| Crystal | Space group | Theory | E_form [eV/atom] | lab value |
|---|---|---|---|---|
| monoclinic barium metasilicate (BaSiO₃) | #14 | r2SCAN | -3.22 | BaSiO3 (amorphous): formation enthalpy -376 kcal/mol (298 K, glassy) |
| Ho3InS6 | Pnnm | r2SCAN | -1.99 | - |
| LiTl3Pa2Se6 | C2/m | r2SCAN+rVV10 | -1.15 | - |
| Au3ZnSb2 | I4/mmm | r2SCAN | -0.01 | - |
| orthorhombic GeWZr | #62 | r2SCAN | -0.53 | - |
| orthorhombic P₃Sc₄Se | #65 | r2SCAN | -1.79 | - |
| monoclinic IrScY | #12 | r2SCAN | -0.76 | - |
| Na3ReCl7 | Cm | r2SCAN+rVV10 | -1.54 | - |
| trigonal Al₂BaGa₂Mg | #164 | r2SCAN | -0.30 | - |
| monoclinic As₄Ca₃Zn₂ | #12 | r2SCAN | -1.00 | - |
| tetragonal MnRh₂Ta | #139 | r2SCAN | -0.56 | - |
| monoclinic Al₃C₃Mn₄Y₂ | #15 | r2SCAN | -0.36 | - |
| monoclinic As₂InKLi | #12 | r2SCAN+rVV10 | -0.58 | - |
| tetragonal Ag₄Ca₂InZn₃ | #115 | r2SCAN | -0.21 | - |
| cubic CaLaNi₄ | #216 | r2SCAN | -0.20 | - |
| rhombohedral CoF₆Pt | #148 | r2SCAN+U | -1.89 | - |
| monoclinic I₃OsPr₃ | #11 | r2SCAN+rVV10 | -1.10 | - |
| orthorhombic rubidium stannate (Rb₂SnO₃) | #63 | r2SCAN | -1.76 | - |
| In2NCl2 | C2/m | r2SCAN+rVV10 | -0.75 | - |
| orthorhombic Pt₂Sr₃Zn₉ | #71 | r2SCAN | -0.40 | - |
| tetragonal Co₂CrZn | #123 | r2SCAN | 0.11 | - |
| FeRhF | P2/m | r2SCAN | -0.86 | - |
| hexagonal C₂Cr₄GeSi | #187 | r2SCAN | -0.06 | - |
| orthorhombic Bi₆FeO₁₈Ti₄ | #42 | r2SCAN+U | -2.16 | - |